Simulation summary

Ca2Ni3As (R-3m, #166) by TM → density of states N(E) averaged over approximately EF ± 0.2 eV 0.556 states/eV per atom
Sr2PtZn (Amm2, #38) by DFT (r2SCAN) → electron-phonon interaction constant lambda 0.241, conduction-electron mean free path at 300 K 10.49 nm
Ta2NbWC2 (P3m1, #156) by hybrid DFT (HSE06) (remark: doubtful: it includes the strain energy of another functional's geometry) → formation energy from the elements -0.57 eV per atom
RaS2 (C2/c, #15), +1.6% biaxial strain parallel to (001), zero out-of-plane strain by DFT-PBEsol (remark: without LO-TO splitting) → highest-frequency Γ mode without LO–TO splitting 456 1/cm
Ta2Nb4C3 (P3m1, #156) by DFT (r2SCAN) → a-axis lattice constant 3.125 angstrom, unit-cell parameter c 14.91 angstrom, volumetric mass density 10.13 g/cm3, mean nearest-neighbour distance 2.192 angstrom
YScIn2N4 (C2/m, #12), (001) plane strained biaxially by -1.2% by DFT (r2SCAN) → distance from In to its farthest first-shell neighbor 2.472 angstrom, relative change in the (001) interplanar spacing 0.996 %
K2AlH5 (P4/mmm, #123) by DFT-PBEsol → formation energy from the elements -0.26 eV per atom
TiGe (P63/mmc, #194) by hybrid DFT (HSE06) (remark: doubtful: it includes the strain energy of another functional's geometry) → formation energy from the elements -0.53 eV per atom
K3PS3 (R3m) by DFT-PBEsol (remark: doubtful) → orientationally averaged effective hole mass (harmonic average) 4.796 m₀
ordered W0.25Mo0.75S2 (P-6m2, #187), under +2.25% shear between [1-100] and [0001] by GFN1-xTB (tight binding) (remark: doubtful: it relaxed to a cell whose proportions differ from the given one's by over 8%; without LO-TO splitting) → highest-frequency Γ mode without LO–TO splitting 443 1/cm
MoCdInF6 (P312, #149) by DFT (r2SCAN) (remark: without LO-TO splitting) → highest-frequency Γ mode without LO–TO splitting 483 1/cm
LaPbSbO6 (P312, #149), (11-20) plane strained biaxially by +2% by DD-RSH-CAM → calculated minimum vertical band gap 5.001 eV
ordered RbGaSi0.5Ge0.5 (P-6m2, #187), (0001) plane strained biaxially by +2% by DFT-PBEsol → V/N 29.9 Å³ per atom
TiTaAl2 (P2/m, #10) by PET-MAD-S 1.6 (machine-learned potential) (remark: doubtful: the cell is unstable against strain in DFT) → incompressibility 145 GPa
ordered MgVI1.5Br2.5 (Cm, #8) by HSE06+D3(BJ) (remark: not the ground state) → V/N 27.6 Å³ per atom
AgCuAl2O4 (P-6m2, #187), (0001) plane strained biaxially by -2.4% by DFT (r2SCAN) → calculated minimum vertical band gap 2.224 eV
Mg4Rh3Ni (R-3m, #166) by optB88-vdW → density of states N(E) averaged over approximately EF ± 0.2 eV 0.501 states/eV per atom
TiZrWN3 (P-6) by MACE-MPA-0 (machine-learned potential) → elastic constant C44 75.64 GPa, Voigt-Reuss-Hill Poisson ratio ν_VRH 0.333, longitudinal acoustic velocity (polycrystalline average) 6.873 km/s, vt (polycrystal) 3.443 km/s, Debye temperature ΘD from the average sound velocity 525.4 K
CdZn5S4Se2 (P3m1, #156), cell parameters taken from MgZn5S4Se2 by DD-PBE0 → calculated Eg 2.05 eV
Li2CaCl2Br2 (Cmmm) by PBEsol+D3(BJ) (remark: without LO-TO splitting) → highest-frequency Γ mode without LO–TO splitting 344 1/cm
ordered Ba0.5Sr0.5FeRhP2 (C222, #21) by DFT (r2SCAN) → density of states N(E) averaged over approximately EF ± 0.4 eV 0.396 states/eV per atom, highest Γ-point phonon frequency of the simulation cell 431.8 1/cm, BaFeRhP2–SrFeRhP2 mixing energy (I-4m2 endmembers as reference) 7.769 meV atom⁻¹
SrIrRh (Imma, #74) by hybrid DFT (HSE06) → Debye temperature ΘD from the average sound velocity 284.9 K
Zn3TeO2 (Cmc21, #36) by DFT-PBEsol → formation energy from the elements -0.99 eV per atom
AgCu (Pm-3m, #221) by DFT (r2SCAN) → formation energy from the elements 0.13 eV per atom
Mn2Fe2Ni (I4mm, #107) by DFT-PBEsol (remark: doubtful) → calculated Eg 0.00 eV
TiNbCN (P-3m1) by PET-MAD-S 1.6 (machine-learned potential) → frequency of the lowest Γ-point optical mode (negative values denote imaginary frequencies) 98.04 1/cm
Ca2BN2I (R-3m, #166) by hybrid DFT (HSE06) → calculated minimum vertical band gap 4.120 eV
BeZnS2 (Pmn21, #31) by DFT (r2SCAN) → static relative permittivity 8.0
TiMo7 (Im-3m, #229) by r2SCAN+SOC → V/N 15.6 Å³ per atom
Cs2TeF4Cl2 (I4/mmm, #139) by SG4 → ε∞ (isotropic average) 2.352, orientationally averaged refractive index in the long-wavelength limit 1.534, optical anisotropy Δn (ne − no) 0.152
Ti3AlC (Pm-3m, #221) by PET-OMat-S (machine-learned potential) (remark: without LO-TO splitting) → highest-frequency Γ mode without LO–TO splitting 698 1/cm
Zn2Cd3SSe4 (Imm2), +1.5% biaxial strain in the (001) plane by vdW-DF2 (remark: without LO-TO splitting) → highest-frequency Γ mode without LO–TO splitting 255 1/cm